Computed values

Compound, Theory, Remark, Reaction energy (each species adsorbed separately) [eV]
the reaction RhCl(PF3)2* → RhCl(PF3)* + PF3* on Rh(100), rev-vdW-DF2, this method puts whole depositions too far uphill; a bond is so stretched that an adsorbate may be little more than its pieces, -0.25